Calculated properties

bare Ni(111), ordered monolayer of the phosphonic acid C11H26NO3P (R-PO(OH)2 → RPO3H* + ½ H2, R = 11-aminoundecyl) by BEEF-vdW on rev-vdW-DF2 geometries (remark: this kind of calculation missed its lab check) -> coverage Γ of lowest E per molecule (tested at 3.21, 3.85 and 4.81) 4.81 molecules/nm²
bare (110)-oriented tantalum surface, ordered monolayer of the sulfonic acid C18H38O3S (R-SO3H → RSO3* + ½ H2, R = octadecyl) by optB88-vdW on rev-vdW-DF2 geometries (remark: this kind of calculation missed its lab check) -> coverage Γ of lowest E per molecule (tested at 3.72, 4.35 and 5.21) 3.72 molecules/nm²
bare Ir(111), ordered monolayer of the thiol C7H8S (R-SH → RS* + ½ H2, R = benzyl) by r2SCAN+rVV10 on rev-vdW-DF2 geometries (remark: this kind of calculation missed its lab check) -> coverage Γ of lowest E per molecule (tested at 3.93, 4.49 and 5.24) 3.93 molecules/nm²
clean GaN(10-10) surface, ordered monolayer of the phosphonic acid C18H39O3P (R-PO(OH)2 → RPO3H* + H*, R = octadecyl, H* on a surface anion) by optB88-vdW on rev-vdW-DF2 geometries (remark: this kind of calculation missed its lab check; at one density or more, protons moved, so the layer isn't quite the equation's product) -> coverage Γ of lowest E per molecule (tested at 2.43, 3.04 and 4.06) 3.04 molecules/nm²
bare tetragonal SrTiO3(001), TiO2-ended, ordered monolayer of the alcohol C4H10O (R-OH → RO* + H*, R = butyl, H* on a surface anion) by optB88-vdW on rev-vdW-DF2 geometries (remark: this kind of calculation missed its lab check; at one density or more, protons moved, so the layer isn't quite the equation's product) -> molecular surface concentration (3.3 or 4.95, whichever has the lower energy per molecule) 3.30 molecules/nm²
rutile TiO2, clean (110) surface, ordered monolayer of the thiol C12H10S (R-SH → RS* + H*, R = biphenyl-4-yl, H* on a surface anion) by BEEF-vdW on rev-vdW-DF2 geometries (remark: this kind of calculation missed its lab check; sensitive to the slab's thickness; at one density or more, not every molecule is bonded to the surface; at one density or more, protons moved, so the layer isn't quite the equation's product) -> coverage Γ of lowest E per molecule (tested at 2.61, 3.49 and 5.23) 2.61 molecules/nm²
bare Ti(0001), ordered monolayer of the amine C6H7N (R-NH2 → RNH2*, R = phenyl) by BEEF-vdW on rev-vdW-DF2 geometries (remark: this kind of calculation missed its lab check; r2SCAN+rVV10's magnetism here may be an artefact; at one density or more, not every molecule is bonded to the surface; at one density or more, a ring has leant over, and binds through its carbons; at one density or more, without spin, though the layer may be magnetic) -> coverage Γ of lowest E per molecule (tested at 3.37, 3.85 and 4.49) 3.37 molecules/nm²
bare Co(0001), ordered monolayer of the amine C10H6F17N (R-NH2 → RNH2*, R = 1H,1H,2H,2H-perfluorodecyl) by optB88-vdW on rev-vdW-DF2 geometries (remark: this kind of calculation missed its lab check) -> coverage Γ of lowest E per molecule (tested at 2.72, 3.17 and 3.81) 3.17 molecules/nm²
bare WC(0001), ending in W, ordered monolayer of the amine C8H19N (R-NH2 → RNH2*, R = octyl) by BEEF-vdW on rev-vdW-DF2 geometries (remark: this kind of calculation missed its lab check) -> coverage Γ of lowest E per molecule (tested at 3.9, 4.55 and 5.47) 4.55 molecules/nm²
pristine α-Al2O3(1-102), ordered monolayer of the carboxylic acid C19H38O2 (R-COOH → RCOO* + H*, R = octadecyl, H* on a surface anion) by optB88-vdW on rev-vdW-DF2 geometries (remark: this kind of calculation missed its lab check) -> molecular surface concentration (2.74 or 4.11, whichever has the lower energy per molecule) 4.11 molecules/nm²
bare (111)-oriented platinum surface, ordered monolayer of the carboxylic acid C7H6O2 (R-COOH → RCOO* + ½ H2, R = phenyl) by rev-vdW-DF2 (remark: this kind of calculation missed its lab check) -> coverage Γ of lowest E per molecule (tested at 3.75, 4.28 and 5) 5.00 molecules/nm²
clean TiN(100) surface, ordered monolayer of the phosphonic acid C11H23O3P (R-PO(OH)2 → RPO3H* + ½ H2, R = undec-10-enyl) by r2SCAN+rVV10 on rev-vdW-DF2 geometries (remark: this kind of calculation missed its lab check) -> coverage Γ of lowest E per molecule (tested at 3.2, 3.74 and 4.48) 3.74 molecules/nm²